Crystal	System	Theory	Remark	Result
(NH2 + H)/Si(100)-(2×1) (1 NH2 and 1 H per dimer, all NH2 on the same side of the row)	reaction aniline → NHPh* + H* (by N-H scission, opening one of the surface's Si-Si bonds), 1.18 nm² cell	r²SCAN+rVV10	-	length of the new H-Si bond in the product 1.48 Å; length of the new N-Si bond in the product 1.75 Å
otherwise pristine Si(001)-2×1 surface except for one Ge atom located just underneath the site	reaction SiH2* → SiH* + H* (decomposition of an adsorbed fragment; the group's H moves to a surface Si atom that is bonded to its site) bridging neighbouring atoms of two dimers in one row (Si and Si), 2.36 nm² cell	r²SCAN+rVV10	a state with two lone dangling bonds may have a lower, spin-polarized form	length of the new H-Si bond in the product 1.49 Å
otherwise pristine Si(001)-2×1 surface except for one C atom located just underneath the site	reaction SiH2* → SiH* + H* (decomposition of an adsorbed fragment; the group's H moves to a surface Si atom that is bonded to its site) bridging neighbouring atoms of two dimers in one row (Si and Si), 2.36 nm² cell	r²SCAN+rVV10	a state with two lone dangling bonds may have a lower, spin-polarized form	length of the new H-Si bond in the product 1.49 Å